Calculated properties

With r2SCAN, we obtain for the Hᵢ× defect in rhombohedral LaCr₄Se₈ [R3̄m, No. 166] (supercell size: 26 atoms) a DOS near E_F (about ±0.4 eV) of 0.222 states/eV per atom, a DOS spin polarization near E_F of 80.73 %, a M_tot per cell of 23.04 μB and a maximum site-projected spin moment of 3.084 μB.
Calculations on tetragonal CaIr₂Zn₄ [I4/mmm, No. 139] with optPBE-vdW yield a DOS near E_F (about ±0.4 eV) of 0.547 states/eV per atom.
With PBEsol, we obtain for hexagonal Ti₃Pd₂PtIn₃ [P6̄2m, No. 189] a DOS near E_F (about ±0.4 eV) of 0.712 states/eV per atom, a DOS spin polarization near E_F of 2.43 % and a maximum site-projected spin moment of 0.311 μB.
Calculations on orthorhombic SrPbCuO₂F₂ [Cmcm, No. 63] with HSE06 yield a DOS near E_F (about ±0.4 eV) of 0.091 states/eV per atom.
Calculations on Bi substituting for Nb (7-fold site) in Nb5Se4 [I4/m] (1 in 15) with optB86b-vdW yield a DOS near E_F (about ±0.4 eV) of 0.572 states/eV per atom.
With HSE06, we obtain for PdNiAuIn2 [P3m1] a DOS near E_F (about ±0.4 eV) of 0.349 states/eV per atom.
Calculations on hexagonal Ru₅Si₃ [P6₃/mcm, No. 193] with HSEsol yield a DOS near E_F (about ±0.4 eV) of 0.443 states/eV per atom.
Calculations on Co substituting for Ge (8-fold site) in Ca5Ge3O [Fmmm] (1 in 12) with r2SCAN yield a DOS near E_F (about ±0.4 eV) of 0.450 states/eV per atom, a DOS spin polarization near E_F of -2.66 %, a M_tot per cell of 4.789 μB and a maximum site-projected spin moment of 2.042 μB.
Calculations on the Ni_Pt× defect in tetragonal Co₂PtNi [I4/mmm, No. 139] (supercell size: 36 atoms) with r²SCAN+rVV10 yield a DOS near E_F (about ±0.4 eV) of 0.813 states/eV per atom, a DOS spin polarization near E_F of -65.83 %, a M_tot per cell of 46.03 μB and a maximum site-projected spin moment of 2.092 μB.
Calculations on monoclinic LaYNi₂Ge₄ [C2, No. 5] with r2SCAN yield a DOS near E_F (about ±0.4 eV) of 0.395 states/eV per atom.
With BLYP, we obtain for the Pd_Rh defect (site 1 of 3) in monoclinic Sc₂Ir₃Rh₃B₄ [P2/m, No. 10] (site fraction 1/6) a DOS near E_F (about ±0.4 eV) of 0.417 states/eV per atom.
Calculations on the Ge_Ru× defect in tetragonal Ru₄Zn₂GaGe [P4/mmm, No. 123] (supercell size: 32 atoms) with optB88-vdW yield a DOS near E_F (about ±0.4 eV) of 0.849 states/eV per atom.
With LDA, we obtain for TaMo3S6Se2 [P-6m2] a DOS near E_F (about ±0.4 eV) of 0.216 states/eV per atom.
Calculations on the Ga_Zn defect in monoclinic Ti₅PtZn₂ [C2/m, No. 12] (site fraction 1/8) with HSE06 yield a DOS near E_F (about ±0.4 eV) of 0.695 states/eV per atom.
With optB88-vdW, we obtain for FeSi2 [P4/mmm] a DOS near E_F (about ±0.4 eV) of 0.455 states/eV per atom.
With PBEsol, we obtain for Ba substituting for La (site 2 of 2) in La3Co2Ni4 [C2/m] (1 in 9) a DOS near E_F (about ±0.4 eV) of 0.908 states/eV per atom.
With PBEsol, we obtain for the Va_Se× defect (site 2 of 2) in rhombohedral FeCo₂NiSe₆ [R3, No. 146] (supercell size: 30 atoms) a DOS near E_F (about ±0.4 eV) of 0.763 states/eV per atom, a DOS spin polarization near E_F of -5.28 %, a M_tot per cell of 2.226 μB and a maximum site-projected spin moment of 1.315 μB.
Calculations on the Ru_Ag× defect in tetragonal Nb₂MoRu₄Ag [P4/mmm, No. 123] (supercell size: 32 atoms) with PBEsol yield a DOS near E_F (about ±0.4 eV) of 0.828 states/eV per atom.
With r2SCAN, we obtain for the Zn_Pd defect (site 1 of 5) in tetragonal NbPd₁₄Ag [P4/mmm, No. 123] (site fraction 1/28) a DOS near E_F (about ±0.4 eV) of 0.933 states/eV per atom.
With HSE06, we obtain for a neutral Ba vacancy (next to 1 Ag and 2 Rh) in Ba8Rh3Ag [R-3m] (24-atom cell) a DOS near E_F (about ±0.4 eV) of 0.578 states/eV per atom.
With AM05, we obtain for TiMnFeAl [F-43m] a DOS near E_F (about ±0.4 eV) of 0.981 states/eV per atom, a DOS spin polarization near E_F of -64.76 % and a maximum site-projected spin moment of 1.808 μB.
Calculations on the Va_Ir× defect in tetragonal Fe₇Ir [I4/mmm, No. 139] (supercell size: 32 atoms) with r²SCAN+rVV10 yield a DOS near E_F (about ±0.4 eV) of 0.683 states/eV per atom, a DOS spin polarization near E_F of -50.54 %, a M_tot per cell of 79.35 μB and a maximum site-projected spin moment of 2.970 μB.
With HSE06, we obtain for the Bi_Ta defect (site 1 of 4) in monoclinic Ta₅Nb₂MoC₈ [C2/m, No. 12] (site fraction 1/10) a DOS near E_F (about ±0.4 eV) of 0.283 states/eV per atom.
With LDA, we obtain for hexagonal WRh₃ [P6₃/mmc, No. 194] a DOS near E_F (about ±0.4 eV) of 0.718 states/eV per atom.
With optPBE-vdW, we obtain for Ir6SnGe2B6 [Fmmm] a DOS near E_F (about ±0.4 eV) of 0.370 states/eV per atom.
Calculations on the Zn_In defect in tetragonal Y₂ZrInC [P4/mmm, No. 123] (site fraction 1/6) with PBEsol yield a DOS near E_F (about ±0.4 eV) of 0.484 states/eV per atom.
Calculations on the Va_Ni× defect in cubic Nb₃Ni [Pm3̄n, No. 223] (supercell size: 32 atoms) with BEEF-vdW yield a DOS near E_F (about ±0.4 eV) of 1.177 states/eV per atom.
With PBEsol, we obtain for tetragonal Ti₂Mn₂Ir₂ZnAl [P4̄m2, No. 115] a DOS near E_F (about ±0.4 eV) of 0.815 states/eV per atom, a DOS spin polarization near E_F of -79.40 % and a maximum site-projected spin moment of 1.654 μB.
With r2SCAN, we obtain for a neutral Fr vacancy in Fr2KAgF6 [Fm-3m] (30-atom cell) (remark: doubtful: the average over energy may be far from the value at the Fermi level itself, and can even change the other way) a DOS near E_F (about ±0.4 eV) of 0.468 states/eV per atom.
With HSE06, we obtain for orthorhombic YNiAl₃ [Pnma, No. 62] a DOS near E_F (about ±0.4 eV) of 0.351 states/eV per atom.
Calculations on trigonal MgLa₃Al₂ [P3̄m1, No. 164] with OFR2 yield a DOS near E_F (about ±0.4 eV) of 0.758 states/eV per atom.
With HSE06, we obtain for monoclinic CaY₂HfP₄ [P2/m, No. 10] a DOS near E_F (about ±0.4 eV) of 0.091 states/eV per atom.